compound  space group  theory  energy of mixing ΔE_mix (reference states: Rb₃LiAg₂Bi₂ and Rb₃LiAg₂Sb₂, both in space group Pm) [meV atom⁻¹]
Rb₃LiAg₂BiSb  Pm  HSE06  0.394